compound	space group	system	method	remark	result
Ca3YSe3I	Pm-3m	-	r2SCAN+rVV10, for the best-conducting or the mean polarisation	-	lowest plasmon excitation energy (polarization-averaged or polarized along the best-conducting direction) 1.99 eV
rock-salt TaC	Fm-3m	wavelength: 633, thickness: 10	r2SCAN, for the best-conducting or the mean polarisation	above a zero of ε1 at 2.72 eV that is too damped to count	lowest plasmon excitation energy (polarization-averaged or polarized along the best-conducting direction) 18.51 eV
ZnGa	I4$_1$md, No. 109	-	r2SCAN, for the best-conducting or the mean polarisation	above a zero of ε1 at 1.06 eV that is too damped to count	lowest plasmon excitation energy (polarization-averaged or polarized along the best-conducting direction) 13.62 eV
SrTaN$_2$	R$\bar{3}$m, No. 166	-	r2SCAN, for the best-conducting or the mean polarisation	above a zero of ε1 at 1.88 eV that is too damped to count	lowest plasmon excitation energy (polarization-averaged or polarized along the best-conducting direction) 13.88 eV
Bi$_2$Hg$_4$TaF$_{12}$	P1, No. 1	-	r2SCAN+rVV10, for the best-conducting or the mean polarisation	-	lowest plasmon excitation energy (polarization-averaged or polarized along the best-conducting direction) 3.39 eV
K2Ta2O5	P42/mmc	-	r2SCAN, for the best-conducting or the mean polarisation	-	lowest plasmon excitation energy (polarization-averaged or polarized along the best-conducting direction) 2.21 eV
Ti$_7$N$_8$	Fm$\bar{3}$m, No. 225	-	r2SCAN, for the best-conducting or the mean polarisation	-	lowest plasmon excitation energy (polarization-averaged or polarized along the best-conducting direction) 1.65 eV
LiMg2SbP	Immm	-	r2SCAN, for the best-conducting or the mean polarisation	-	lowest plasmon excitation energy (polarization-averaged or polarized along the best-conducting direction) 2.17 eV
CuMgS$_2$	R3m, No. 160	-	r2SCAN, for the best-conducting or the mean polarisation	-	lowest plasmon excitation energy (polarization-averaged or polarized along the best-conducting direction) 2.16 eV
Na$_5$Ca$_3$Pd	P$\bar{6}$2m, No. 189	-	r2SCAN, for the best-conducting or the mean polarisation	-	lowest plasmon excitation energy (polarization-averaged or polarized along the best-conducting direction) 7.25 eV
Mg2Al3Si5	Pm	-	r2SCAN, for the best-conducting or the mean polarisation	above a zero of ε1 at 1.22 eV that is too damped to count	lowest plasmon excitation energy (polarization-averaged or polarized along the best-conducting direction) 15.81 eV
Sc7SiS5	Cmcm	-	r2SCAN, for the best-conducting or the mean polarisation	above a zero of ε1 at 2.53 eV that is too damped to count	lowest plasmon excitation energy (polarization-averaged or polarized along the best-conducting direction) 18.75 eV
Li$_3$BC$_2$	Cm, No. 8	-	r2SCAN, for the best-conducting or the mean polarisation	-	lowest plasmon excitation energy (polarization-averaged or polarized along the best-conducting direction) 3.39 eV
Ca$_3$Hf$_5$N$_8$	R$\bar{3}$m, No. 166	-	r2SCAN, for the best-conducting or the mean polarisation	-	lowest plasmon excitation energy (polarization-averaged or polarized along the best-conducting direction) 1.87 eV
YMg$_3$Si$_4$	Amm2, No. 38	-	r2SCAN, for the best-conducting or the mean polarisation	above a zero of ε1 at 1.67 eV that is too damped to count	lowest plasmon excitation energy (polarization-averaged or polarized along the best-conducting direction) 14.67 eV
AlTiN$_2$	P4/mmm, No. 123	-	r2SCAN+rVV10, for the best-conducting or the mean polarisation	-	lowest plasmon excitation energy (polarization-averaged or polarized along the best-conducting direction) 2.26 eV
3R-tantalum carbosulfide	-	-	r2SCAN, for the best-conducting or the mean polarisation	-	lowest plasmon excitation energy (polarization-averaged or polarized along the best-conducting direction) 1.91 eV
PbBiTe$_2$	R$\bar{3}$m, No. 166	-	r2SCAN, for the best-conducting or the mean polarisation	above a zero of ε1 at 1.44 eV that is too damped to count	lowest plasmon excitation energy (polarization-averaged or polarized along the best-conducting direction) 6.53 eV
Cu$_{11}$Zn$_3$GeS$_{15}$	P31m, No. 157	-	r2SCAN, for the best-conducting or the mean polarisation	above a zero of ε1 at 1.21 eV that is too damped to count	lowest plasmon excitation energy (polarization-averaged or polarized along the best-conducting direction) 18.98 eV
Mg2Ti2WN5	P63/mmc	-	r2SCAN, for the best-conducting or the mean polarisation	above a zero of ε1 at 1.03 eV that is too damped to count	lowest plasmon excitation energy (polarization-averaged or polarized along the best-conducting direction) 12.46 eV
HgGeSe	P2$_1$/m, No. 11	-	r2SCAN+rVV10, for the best-conducting or the mean polarisation	above a zero of ε1 at 0.60 eV that is too damped to count	lowest plasmon excitation energy (polarization-averaged or polarized along the best-conducting direction) 14.84 eV
YGeI	P-3m1	-	r2SCAN, for the best-conducting or the mean polarisation	above a zero of ε1 at 2.68 eV that is too damped to count	lowest plasmon excitation energy (polarization-averaged or polarized along the best-conducting direction) 15.38 eV
Mg3Zr9C2N10	P-3m1	-	r2SCAN, for the best-conducting or the mean polarisation	above a zero of ε1 at 2.02 eV that is too damped to count	lowest plasmon excitation energy (polarization-averaged or polarized along the best-conducting direction) 14.41 eV
RbB4N4	P-6m2	wavelength: 1550, thickness: 10	r2SCAN, for the best-conducting or the mean polarisation	-	lowest plasmon excitation energy (polarization-averaged or polarized along the best-conducting direction) 1.73 eV; photon energy at which the interband ε$_2$ reaches 1 for the best-conducting or the mean polarization 5.29 eV